pristine tetragonal W2N (001), isostructural with β-Mo2N, ordered monolayer of the phosphonic acid C8H19O3P (R-PO(OH)2 → RPO3H* + ½ H2, R = octyl), molecules packed at 3.64 per nm², 2 to a cell | r2SCAN+rVV10 on rev-vdW-DF2 geometries (remark: not checked against measurements) | substrate workfunction (WF) before SAM deposition 3.92 eV
bare Ta(110), ordered monolayer of the phosphonic acid C10H6F17O3P (R-PO(OH)2 → RPO3* + H2, R = 1H,1H,2H,2H-perfluorodecyl), 3.72 molecules per nm², 2 per cell | optB88-vdW on rev-vdW-DF2 geometries (remark: not checked against measurements; noisy by about 0.05 eV) | substrate workfunction (WF) before SAM deposition 4.99 eV